Relaxed structures from a DFT study of a Ga vacancy near the interface of SiO2 on the polar faces of Al0.25Ga0.75N

They can include metastable forms and reference structures, such as a clean host or a free molecule. Learned potentials proposed many of the starting structures, and made any amorphous part.

A periodic cell (Al40Ga117H12N150O146Si66, charge +2, net moment 1 μB), relaxed in HSE06:
531
Lattice="11.0371 11.4701 0 -11.9201 11.4701 0 0.8757 -0.6175 24.9292" pbc="T T T"
N -2.99 7.142 0.486
N 2.332 8.794 0.45
N -3.417 18.633 0.486
N 1.867 20.285 0.458
N -6.849 11.042 0.598
N 4.618 11.05 0.622
N -2.071 4.131 0.694
N 3.31 5.684 0.709
N 0.178 6.403 0.698
N -6.057 7.904 0.702
N 5.435 7.905 0.691
N -2.509 15.615 0.7
N -5.67 16.34 0.746
N 2.856 17.157 0.737
N -0.273 17.891 0.718
N 1.047 3.363 0.848
N 5.791 16.331 0.765
N -1.103 1.114 0.935
N -0.707 9.526 0.929
N -3.711 10.29 0.882
N 7.786 10.306 0.86
N -10.03 11.861 0.874
N 1.452 11.872 0.901
N -4.684 13.351 0.886
N 6.783 13.355 0.888
N 0.601 14.829 0.9
N -1.159 21.013 0.851
N -1.526 12.608 0.991
N -7.773 14.137 0.954
N 3.688 14.118 1.002
Ga -3.456 5.364 1.246
Ga -1.194 7.627 1.165
Ga -7.385 9.28 1.219
Ga 4.123 9.272 1.228
Al 1.118 10.044 1.224
Ga -3.886 16.87 1.247
Ga -1.619 19.164 1.234
Ga -0.313 4.654 1.328
Ga 1.944 6.995 1.256
Ga -4.271 8.476 1.305
Ga 7.231 8.493 1.306
Al -10.42 10.043 1.28
Ga -8.173 12.297 1.313
Ga 1.484 18.483 1.273
Ga 2.802 3.945 1.417
Al 5.03 6.15 1.373
Al 9.493 10.835 1.438
Al -2.012 10.867 1.392
Ga -5.14 11.54 1.364
Ga 6.355 11.533 1.364
Ga 3.301 12.278 1.388
Ga 8.574 13.834 1.411
Ga -2.907 13.866 1.422
Ga 2.356 15.421 1.45
Ga -0.756 16.151 1.352
Al 4.575 17.617 1.386
Al 0.598 1.626 1.456
Al 0.18 13.097 1.526
Ga -6.005 14.625 1.502
Ga 5.464 14.609 1.52
N -3.447 5.424 3.246
N 1.978 6.975 3.231
N -1.206 7.661 3.203
N -7.362 9.212 3.227
N 4.128 9.21 3.21
N 1.136 9.936 3.202
N -3.874 16.911 3.24
N -1.632 19.175 3.215
N 0.671 21.436 3.202
N 0.633 1.621 3.32
N -0.304 4.659 3.279
N 5.016 6.201 3.274
N -4.312 8.463 3.266
N 7.176 8.471 3.253
N -2.015 10.768 3.336
N 9.453 10.78 3.313
N -5.133 11.543 3.319
N 6.331 11.544 3.314
N -8.184 12.308 3.288
N -0.737 16.138 3.302
N 4.568 17.672 3.29
N 1.541 18.467 3.264
N 2.818 3.974 3.351
Ga -0.667 9.453 3.411
N 3.234 12.273 3.385
N 0.219 13.057 3.408
N -2.938 13.865 3.368
N 8.533 13.856 3.357
N 5.452 14.646 3.436
N -6.001 14.662 3.415
N 2.373 15.446 3.388
Ga 0.201 6.436 3.834
Ga 1.048 3.407 3.932
Ga -2.081 4.184 3.916
Al 3.278 5.724 3.905
Ga -2.981 7.189 3.871
Al -6.059 7.971 3.87
Al 5.443 7.972 3.864
Al 2.434 8.697 3.934
Ga -3.825 10.25 3.899
Ga 7.669 10.259 3.915
Ga -6.906 11.005 3.918
Ga 4.584 10.986 3.936
Ga -9.962 11.779 3.873
Ga -1.589 12.599 3.923
Ga 9.89 12.575 3.926
Ga -7.79 14.108 3.943
Ga -2.522 15.685 3.926
Al -5.589 16.436 3.916
Al 5.868 16.419 3.92
Al 2.823 17.205 3.919
Ga -0.267 17.943 3.878
Ga -3.394 18.686 3.894
Al 1.948 20.215 3.885
Ga -1.128 20.958 3.861
Ga 1.481 11.687 3.996
Ga -4.709 13.337 3.972
Ga 6.771 13.322 3.976
Ga 3.667 14.091 3.979
Ga 0.601 14.895 3.967
N 3.251 5.699 5.803
N 0.204 6.43 5.817
N -2.956 7.251 5.832
N -6.047 8.024 5.786
N 5.486 8.01 5.767
N 2.561 8.602 5.753
N -9.972 11.8 5.821
N -5.576 16.435 5.811
N 5.871 16.427 5.818
N 2.8 17.217 5.824
N -3.367 18.719 5.846
N 1.976 20.203 5.814
N -1.13 20.982 5.811
N 1.013 3.419 5.864
N -2.03 4.214 5.869
N -3.843 10.306 5.87
N 7.641 10.311 5.873
N -6.877 10.998 5.885
N 4.614 10.999 5.894
N -1.604 12.631 5.863
N 9.887 12.581 5.863
N -4.722 13.307 5.91
N 6.753 13.306 5.91
N -7.792 14.098 5.883
N 3.636 14.066 5.918
N 0.56 14.912 5.898
N -2.468 15.707 5.874
N -0.238 17.923 5.853
N 1.393 11.633 6.097
Ga 2.798 3.936 6.45
Al -0.271 4.638 6.44
Al 1.987 6.995 6.377
Al 4.163 9.217 6.398
Ga 9.445 10.778 6.447
Al 1.496 18.454 6.429
Ga 0.627 1.604 6.471
Ga -3.427 5.41 6.516
Ga 5.022 6.25 6.472
Ga -1.226 7.41 6.535
Ga -4.311 8.505 6.517
Ga 7.206 8.508 6.496
Al -7.335 9.25 6.458
Al 6.34 11.548 6.488
Al -5.191 11.574 6.491
Ga -8.222 12.305 6.482
Ga 0.139 13.15 6.541
Ga -2.969 13.94 6.465
Ga 8.546 13.852 6.456
Ga 5.443 14.628 6.494
Ga -6.027 14.666 6.488
Ga 2.348 15.428 6.48
Al -0.729 16.189 6.465
Ga -3.838 16.957 6.518
Ga 4.569 17.715 6.512
Ga -1.599 19.219 6.465
Ga 0.624 21.498 6.459
Ga -2.247 11.034 6.563
Ga 3.283 12.245 6.551
N 0.728 10.555 6.755
N 1.041 10.318 8.136
N -0.287 4.687 8.318
N 1.929 6.988 8.289
N 4.212 9.265 8.322
N -0.735 16.169 8.346
N 1.499 18.449 8.331
N 0.66 1.591 8.414
N 2.814 3.933 8.385
N -1.175 7.818 8.364
N -7.29 9.244 8.37
N -10.401 10.107 8.424
N -2.053 10.812 8.397
N 9.453 10.781 8.383
N -5.154 11.591 8.381
N 6.337 11.596 8.383
N -8.241 12.368 8.434
N -2.943 13.879 8.378
N 8.548 13.872 8.372
N -6.051 14.712 8.44
N 5.443 14.722 8.442
N 2.379 15.415 8.408
N -1.634 19.261 8.411
N -3.426 5.471 8.46
N -6.405 6.263 8.5
N 5.072 6.261 8.469
N -4.335 8.5 8.465
N 7.15 8.498 8.46
N 3.27 12.395 8.474
N 0.197 13.119 8.456
N -3.88 16.933 8.468
Ga 2.388 8.831 8.701
Ga 0.154 6.468 8.923
Al -7.8 14.162 8.943
Ga 1.946 20.247 8.928
Ga 1.046 3.398 9.037
Ga -2.049 4.174 9.016
Ga 3.297 5.703 8.999
Ga -0.679 9.604 9.007
Ga -3.847 10.295 9.037
Ga 7.675 10.296 9.003
Ga -6.922 11.056 9.038
Ga 4.591 11.053 9.034
Ga -1.607 12.642 9.022
Ga 9.878 12.582 8.973
Ga -4.716 13.403 9.034
Ga 6.781 13.394 9.027
Al 3.701 14.189 8.959
Ga -2.502 15.67 9.03
Ga 2.843 17.183 9.046
Ga -0.315 17.965 8.953
Ga -2.972 7.26 9.117
Al 5.431 8.022 9.123
Al -9.956 11.853 9.055
Al 1.549 11.969 9.066
Ga 0.598 14.929 9.069
Al -5.596 16.442 9.131
Al 5.888 16.441 9.143
Ga -3.398 18.73 9.109
Ga -1.133 21.026 9.086
Al -6.059 8.022 9.165
N 2.338 8.792 10.663
N 0.168 6.529 10.828
N -7.835 14.226 10.776
N 3.657 14.236 10.788
N -2.031 4.132 10.919
N -3.774 10.313 10.931
N 7.704 10.315 10.917
N -1.618 12.615 10.898
N 9.865 12.607 10.871
N -2.483 15.597 10.933
N -0.279 17.983 10.874
N 1.927 20.182 10.862
N 0.995 3.337 10.98
N 3.201 5.778 10.976
Al 1.895 7.04 11.043
N -2.922 7.271 11.037
N -0.625 9.625 10.985
N -6.941 11.048 11.017
N 4.542 11.05 11.014
N -9.919 11.883 11.004
N 1.562 11.901 10.988
N -4.663 13.408 10.977
N 6.821 13.411 10.972
N 0.557 14.813 11.001
N 2.77 17.223 11.022
N -3.384 18.734 11.047
N -6.124 8.102 11.146
N 5.335 8.099 11.11
N -5.606 16.425 11.091
N 5.886 16.43 11.095
N -1.084 21.073 11.083
Al 1.439 18.45 11.199
Ga -0.268 4.707 11.517
Ga 1.197 10.086 11.545
Ga -5.127 11.61 11.531
Ga 6.368 11.604 11.522
Ga -8.111 12.503 11.515
Ga 3.394 12.51 11.517
Al 8.593 13.861 11.548
Ga -0.724 16.173 11.538
Al 0.551 1.559 11.559
Ga 2.751 3.943 11.635
Al 3.928 9.35 11.568
Ga -10.295 10.077 11.583
Ga -2.034 10.855 11.552
Ga 9.44 10.854 11.554
Al 0.116 13.045 11.57
Al -2.902 13.87 11.572
Ga -6.104 14.58 11.578
Ga 5.394 14.578 11.586
Ga -3.306 5.425 11.659
Ga -1.119 7.776 11.703
Ga -4.254 8.56 11.694
Ga 7.213 8.567 11.672
Al -7.532 9.361 11.67
Ga 2.317 15.396 11.667
Ga -3.762 16.903 11.668
Ga -1.589 19.234 11.75
Ga 4.969 6.244 11.787
Ga 4.538 17.708 11.811
O 2.623 9.642 13.031
O -6.854 13.464 13.022
O 4.615 13.462 13.026
O -8.779 9.762 13.117
O 0.225 0.943 13.162
H 2.821 3.866 13.158
O -0.113 5.224 13.235
H -0.906 7.968 13.214
O -0.195 12.414 13.167
O 8.882 13.623 13.234
H 2.371 15.281 13.187
O -4.97 11.414 13.291
O 6.502 11.442 13.289
O -2.592 13.611 13.251
O -0.538 16.63 13.271
H -1.388 19.339 13.269
O -2.793 5.269 13.37
O 7.505 8.942 13.437
O -3.225 16.72 13.375
O -3.94 8.93 13.452
O 4.968 6.067 13.61
O 4.535 17.529 13.63
O -2.38 11.045 13.694
O 9.069 11.057 13.735
Si -3.97 10.422 14.037
Si 7.477 10.427 14.039
Si -1.608 12.558 13.953
Si 9.852 12.564 13.951
Si -1.405 5.272 14.183
Si -1.843 16.706 14.199
Si -6.727 13.743 14.641
Si 4.748 13.757 14.643
O 2.81 19.164 14.614
O 3.298 7.717 14.665
Si -8.464 9.279 14.693
Si 2.963 9.278 14.653
O 4.296 10.147 14.846
O -5.546 14.874 14.78
O 5.917 14.904 14.754
O -7.06 10.013 14.931
Si 4.146 6.364 14.966
Si 3.683 17.834 14.965
O -8.2 14.192 15.128
O 3.272 14.188 15.139
O -1.299 4.032 15.201
O 3.005 5.235 15.237
O -1.417 6.588 15.158
O -1.763 15.462 15.219
O 2.549 16.697 15.236
O -1.836 18.016 15.18
O -0.848 1.482 15.477
O 6.856 10.458 15.544
O -6.334 12.475 15.543
O -1.28 12.922 15.484
O -4.539 10.499 15.556
O 5.171 12.513 15.563
O 1.155 3.251 15.679
O 0.707 14.706 15.686
Si 2.689 3.756 15.819
O 1.831 9.543 15.776
O -9.577 9.554 15.83
Si 5.318 10.933 15.828
Si 2.237 15.222 15.825
O -3.751 5.608 15.872
Si -6.093 10.916 15.859
O -4.17 17.042 15.896
Si -0.41 2.973 16
Si -0.855 14.419 16.014
Si 6.661 15.564 16.048
Si -4.803 15.531 16.076
O -6.458 6.591 16.334
O 5.057 6.565 16.328
Si -2.56 6.681 16.281
Si -2.983 18.127 16.295
O -2.87 8.272 16.533
O 8.635 8.254 16.519
O -0.989 21.1 16.634
O -0.585 9.651 16.658
O -3.788 14.467 16.744
O 7.689 14.509 16.706
Si 0.947 9.386 17.148
O 5.468 15.751 17.13
O -5.996 15.728 17.155
Si 0.532 20.854 17.167
Si 9.482 9.381 17.337
O 4.818 10.564 17.312
O 2.975 3.784 17.385
Si -2.029 9.389 17.367
O -6.557 10.578 17.358
O 2.52 15.261 17.391
O -0.871 3.071 17.56
O 8.628 10.739 17.589
O -1.304 14.515 17.576
Si 5.585 5.755 17.666
O -2.037 6.173 17.726
O -2.884 10.739 17.655
Si 5.128 17.241 17.66
O -2.465 17.64 17.748
O 1.07 7.93 17.897
O 0.648 19.397 17.913
Si -2.429 2.974 18.049
Si -2.857 14.427 18.081
O -10.058 10.527 18.246
O 1.427 10.524 18.222
O -4.577 6.28 18.484
O 6.911 6.269 18.495
Si 3.124 4.603 18.746
O 4.378 5.631 18.723
O 3.933 17.103 18.726
O 8.4 13.057 18.825
Si 2.679 16.075 18.754
O -2.039 20.386 18.839
Si -3.069 5.775 18.91
O -1.62 8.902 18.861
Si -6.543 11.013 18.914
Si 4.914 10.998 18.868
Si 8.024 11.5 18.909
O -3.044 13.056 18.889
Si -3.501 17.238 18.926
O 1.817 5.532 18.969
Si -3.454 11.509 18.984
O 1.375 17.001 18.994
O -2.917 4.164 19.052
O 6.453 11.35 19.099
O -7.436 12.356 19.112
O 4.058 12.358 19.108
O -3.347 15.628 19.067
O -5.024 11.402 19.21
Si 1.373 7.058 19.259
Si 0.939 18.531 19.279
Si 1.241 11.086 19.746
O 3.384 3.423 19.807
O -7.034 9.727 19.791
O 4.434 9.725 19.772
Si -10.24 11.086 19.77
O 2.953 14.89 19.807
O 2.102 1.162 19.977
O 2.596 7.801 20.007
O 1.668 12.63 19.954
O 2.166 19.269 20.022
Si -8.338 13.316 20.074
Si 3.147 13.313 20.067
Si -1.529 9.837 20.188
Si 9.942 9.845 20.173
O 8.654 10.799 20.229
O -0.289 10.859 20.176
O 11.188 10.86 20.201
O -2.585 6.496 20.27
O 0.088 6.893 20.256
O -2.816 10.787 20.29
O -3.022 17.955 20.286
O -0.351 18.377 20.271
Si -8.211 9.097 20.716
Si 3.258 9.098 20.698
O -9.338 10.249 20.816
O 2.131 10.249 20.804
Si -1.304 7.124 21.035
Si -1.747 18.601 21.045
O -1.439 8.716 21.333
O -1.916 20.191 21.313
O -7.576 13.349 21.498
O 3.895 13.345 21.499
O -6.11 11.211 22.096
O 5.356 11.21 22.102
O -7.831 8.652 22.243
O 3.63 8.661 22.229
O -1.392 6.445 22.543
Si -6.674 12.618 22.592
Si 4.803 12.622 22.594
O -1.821 17.935 22.558
O 5.384 4.202 23.205
O -5.322 8.622 23.195
O 6.129 8.634 23.198
O 4.925 15.666 23.235
O -0.001 4.269 23.294
O 2.781 4.673 23.335
O 1.574 7.288 23.272
O -0.436 15.732 23.298
O 1.136 18.755 23.262
O -1.274 1.904 23.391
O -2.695 4.105 23.42
O -4.089 6.238 23.403
O -5.491 13.398 23.389
O -1.707 13.36 23.423
O 5.985 13.399 23.392
O -3.128 15.546 23.393
O 2.322 16.138 23.37
O -4.514 17.716 23.398
O 1.554 0.854 23.523
O 4.678 6.605 23.547
Ga -5.446 10.366 23.526
Ga 6.022 10.375 23.542
O 1.117 12.307 23.529
O -2.733 8.3 23.6
Si 2.735 8.342 23.552
O 8.717 8.323 23.584
O 10.338 10.33 23.646
O -3.69 10.88 23.59
O 7.764 10.902 23.607
O 4.227 18.07 23.568
Si 2.274 19.827 23.553
Ga 1.221 5.535 23.659
Si -2.529 6.706 23.662
O -9.463 9.836 23.696
O -7.786 12.098 23.734
O 3.694 12.11 23.745
Ga -4.89 15.17 23.718
Ga 6.576 15.164 23.733
Ga 0.763 17.018 23.685
Si -2.96 18.211 23.674
Si -1.265 3.445 23.804
Si 4.228 5.06 23.835
Si 6.157 7.221 23.845
O 2.032 9.823 23.767
O -1.113 10.311 23.796
Si -1.702 14.915 23.809
Ga -0.194 0.574 23.878
Si -5.334 7.215 23.851
Ga -0.619 12.053 23.921
Si 3.769 16.527 23.86
Si -2.617 9.818 24.041
Si 8.865 9.844 24.02
Si -9.194 11.389 24.042
Si 2.299 11.396 24.065
H 1.95 2.716 24.754
H 0.103 9.038 24.837
H -3.841 12.706 24.791
H 7.616 12.705 24.794
H 1.503 14.17 24.806
H -0.338 20.496 24.761
H 4.65 13.501 24.916
H -6.791 13.551 24.87
